Simulation summary

Within r2SCAN, In₁₆Pt₇ in Fm3̄m, no. 225 (spin polarization neglected) is found to have a volume of 23 Å³ per atom. The (132) surface of YAu3 in Cmcm was studied in r2SCAN, where its surface energy equals 1.1 J/m².